Simulation summary

r²SCAN with a full core hole gives an O atom (of a hydroxyl; neighbours Ga at 1.88 Å (which has 4 O), Zn at 2.05 Å (5 O), Zn at 2.24 Å (5 O); H at 1.010 Å; 1.01 Å from the defect) at interstitial H (charge +1; as a hydroxyl; nearest metals Zn at 2.3 Å, Ga at 2.4 Å, Ga at 2.7 Å, Zn at 2.8 Å and Zn at 3.2 Å) in a-InGaZnO (In:Ga:Zn = 1:1:4) (broadening = 1 eV, energy calibrated to expt. ZnO peak) (remark: such values missed their lab check; a learned potential made the glass; includes a lasting rearrangement of the glass) an oxygen K-edge XAS onset (0.25 Mb cross-section threshold) of 534.00 eV, an O K-edge XAS intensity-weighted average energy (IWAE, 528–548 eV) of 539.72 eV, an O K-edge XANES peak energy (peak 1 of 2) of 538.0 eV and an O K-edge absorption peak energy (2nd of 2 peaks) of 540.3 eV.
r²SCAN with a full core hole predicts that an O atom (neighbours Ga at 1.77 Å (which has 4 O), Ga at 1.86 Å (4 O), In at 2.10 Å (5 O); 3.3 Å from the defect) at an O vacancy (charge +2; the missing O was bonded to 1 In and 2 Ga; nearest metals Ga at 2.1 Å, In at 2.2 Å, Ga at 2.4 Å, Zn at 3.0 Å and Ga at 3.0 Å) in a-InGaZnO4 obtained at a quenching rate of 270 K ps⁻¹ (broadening = 1 eV, energy calibrated to expt. ZnO peak) (remark: such values missed their lab check; a learned potential made the glass; includes a lasting rearrangement of the glass) has an oxygen K-edge XAS onset (0.25 Mb cross-section threshold) of 532.72 eV, an O K-edge XAS intensity-weighted average energy (IWAE, 528–548 eV) of 538.87 eV, an O K-edge XANES peak energy (peak 1 of 2) of 535.0 eV and an O K-edge absorption peak energy (2nd of 2 peaks) of 537.6 eV.
r²SCAN with a full core hole gives an O atom (neighbours Ga at 1.88 Å (which has 4 O), Zn at 2.00 Å (4 O), Zn at 2.01 Å (4 O), Zn at 2.18 Å (4 O)) in a-InGaZnO (In:Ga:Zn = 5:1:6) (no defects, quench #1, broadening = 1 eV, energy calibrated to expt. ZnO peak) (remark: such values missed their lab check; a learned potential made the glass) an oxygen K-edge XAS onset (0.25 Mb cross-section threshold) of 532.63 eV, an O K-edge XAS intensity-weighted average energy (IWAE, 528–548 eV) of 538.53 eV, an O K-edge XANES peak energy (peak 1 of 3) of 534.6 eV, an O K-edge absorption peak energy (2nd of 3 peaks) of 537.0 eV and a photon energy at the 3rd of 3 O K-edge absorption maxima of 546.8 eV.
LAK with a full core hole on r²SCAN geometries predicts that an O atom (of a hydroxyl; neighbours In at 2.21 Å (which has 6 O), In at 2.32 Å (6 O), In at 2.34 Å (5 O); H at 0.993 Å; 0.99 Å from the defect) at interstitial H (charge +1; as a hydroxyl; nearest metals In at 2.5 Å, Ga at 2.7 Å, In at 2.7 Å, In at 2.9 Å and Ga at 2.9 Å) in a-InGaZnO (In:Ga:Zn = 2:1:2) (broadening = 1 eV, energy calibrated to expt. ZnO peak) (remark: such values missed their lab check; a learned potential made the glass) has an oxygen K-edge XAS onset (0.25 Mb cross-section threshold) of 533.35 eV, an O K-edge XAS intensity-weighted average energy (IWAE, 528–548 eV) of 539.09 eV, an O K-edge XANES peak energy (peak 1 of 2) of 534.9 eV and an O K-edge absorption peak energy (2nd of 2 peaks) of 538.6 eV.
r²SCAN with half a core hole gives an O atom (neighbours Ga at 1.92 Å (which has 4 O), Zn at 1.99 Å (4 O), Ga at 2.06 Å (3 O), In at 2.39 Å (6 O); 3.6 Å from the defect) at an O vacancy (charge 0; the missing O was bonded to 3 Ga; nearest metals Ga at 1.6 Å, Ga at 1.8 Å, Ga at 2.4 Å, Zn at 2.7 Å and Ga at 3.5 Å) in a-InGaZnO (In:Ga:Zn = 1:2:1) (broadening = 1 eV, energy calibrated to expt. ZnO peak) (remark: such values missed their lab check; a learned potential made the glass) an oxygen K-edge XAS onset (0.25 Mb cross-section threshold) of 532.65 eV, an O K-edge XAS intensity-weighted average energy (IWAE, 528–548 eV) of 538.29 eV, an O K-edge XANES peak energy (peak 1 of 2) of 534.6 eV and an O K-edge absorption peak energy (2nd of 2 peaks) of 538.2 eV.
r²SCAN with half a core hole predicts that an O atom (neighbours Ga at 1.88 Å (which has 4 O), In at 2.14 Å (6 O), In at 2.22 Å (5 O), In at 2.24 Å (6 O)) in a-InGaZnO (In:Ga:Zn = 10:1:1) (no defects, quench #1, broadening = 1 eV, energy calibrated to expt. ZnO peak) (remark: such values missed their lab check; a learned potential made the glass) has an oxygen K-edge XAS onset (0.25 Mb cross-section threshold) of 532.22 eV, an O K-edge XAS intensity-weighted average energy (IWAE, 528–548 eV) of 538.82 eV, an O K-edge XANES peak energy (peak 1 of 2) of 534.3 eV and an O K-edge absorption peak energy (2nd of 2 peaks) of 538.2 eV.
LAK with a full core hole on r²SCAN geometries gives an O atom (of a hydroxyl; neighbours In at 2.17 Å (which has 6 O), In at 2.35 Å (6 O); H at 0.995 Å; 0.99 Å from the defect) at interstitial H (charge +1; as a hydroxyl; nearest metals In at 2.4 Å, In at 2.4 Å, In at 2.8 Å, In at 2.9 Å and In at 3.3 Å) in amorphous-phase In2O3 (broadening = 1 eV, energy calibrated to expt. ZnO peak) (remark: such values missed their lab check; a learned potential made the glass) an oxygen K-edge XAS onset (0.25 Mb cross-section threshold) of 532.63 eV, an O K-edge XAS intensity-weighted average energy (IWAE, 528–548 eV) of 539.14 eV, an O K-edge XANES peak energy (peak 1 of 4) of 534.1 eV, an O K-edge absorption peak energy (2nd of 4 peaks) of 537.4 eV, a photon energy at the 3rd of 4 O K-edge absorption maxima of 538.8 eV and an E_peak (O K-edge XAS, peak 4 of 4) of 545.5 eV.
r²SCAN with a full core hole gives an O atom (neighbours Zn at 2.05 Å (which has 4 O), Ga at 2.05 Å (5 O), In at 2.17 Å (5 O), In at 2.23 Å (5 O)) in a-InGaZnO (In:Ga:Zn = 4:1:1) (no defects, quench #4, broadening = 1 eV, energy calibrated to expt. ZnO peak) (remark: such values missed their lab check; a learned potential made the glass) an oxygen K-edge XAS onset (0.25 Mb cross-section threshold) of 531.51 eV, an O K-edge XAS intensity-weighted average energy (IWAE, 528–548 eV) of 538.29 eV, an O K-edge XANES peak energy (peak 1 of 3) of 534.2 eV, an O K-edge absorption peak energy (2nd of 3 peaks) of 538.0 eV and a photon energy at the 3rd of 3 O K-edge absorption maxima of 542.2 eV.